{"formula": "hexacoordinate site on the (100) face of ScF3", "case": "ligand transfer F* + TiCl4 → Cl* + TiFCl3, which hands Cl to a top Sc atom (originally bonded to 6 F), 1.62 nm² cell", "xc": "ωB97M-V//r²SCAN+rVV10", "remark": "not checked against measurements", "energy of the deepest minimum found relative to the separated reactants [eV]": -2.11, "ΔE_reaction, most strongly bound state found to noninteracting products [eV]": 1.85}
{"formula": "β-ZrF4(100) bearing one additional ZrF4 unit", "case": "ligand transfer F* + HBr → Br* + HF, which hands Br to the added Zr atom (originally bonded to 6 F), 1.54 nm² cell", "xc": "rev-vdW-DF2//r²SCAN+rVV10", "remark": "not checked against measurements", "energy of the deepest minimum found relative to the separated reactants [eV]": -0.46, "ΔE_reaction, most strongly bound state found to noninteracting products [eV]": 0.76}
{"formula": "a-Al2O3 surface, F surface density 7.2 nm⁻²", "case": "ligand transfer F* + SiCl(CH3)3 → Cl* + SiF(CH3)3, which hands Cl to a top Al atom (originally bonded to 2 O and 2 F), 1.11 nm² cell", "xc": "ωB97M-V//r²SCAN+rVV10", "remark": "not checked against measurements; one patch of a glass that a learned potential made; the surface is metastable, as it has a lower form", "energy of the deepest minimum found relative to the separated reactants [eV]": -1.41, "ΔE_reaction, most strongly bound state found to noninteracting products [eV]": 1.23}
{"formula": "(01-12) surface of α-AlF3 at its pentacoordinate site", "case": "ligand transfer F* + SiCl3(CH3) → Cl* + SiFCl2(CH3), which hands Cl to a top Al atom (originally bonded to 5 F), 1.92 nm² cell", "xc": "RPBE//r²SCAN+rVV10", "remark": "not checked against measurements", "energy of the deepest minimum found relative to the separated reactants [eV]": -0.30}